DFT results

| Crystal | Functional | Minimum distance across the interface d_min [Å] | Interface dipole Δ [eV] |
|---|---|---|---|
| cubic ScSb(100) on a hexagonal InGaO3(11-20) substrate | r²SCAN+rVV10 | 2.08 | 0.57 |